{"compound": "rhombohedral NaCo(CO3)2", "space_group": "R-3, #148", "method": "r2SCAN+U", "effective density of states for holes at T = 300 K [cm^-3]": 7.4e+20, "E(VB) − E(VB−1) [eV]": 0.00, "energy distance to the opposite-spin VBM [eV]": 0.13}
{"compound": "monoclinic KGeClF2", "space_group": "P21/m, #11", "method": "r2SCAN + spin-orbit coupling", "VB spin splitting [meV]": 0.00, "valence-band spin-splitting coefficient α [eV Å]": 0.00, "magnitude of the conduction-band spin splitting [meV]": 0.00, "conduction-band spin-splitting constant α [eV Å]": 0.00}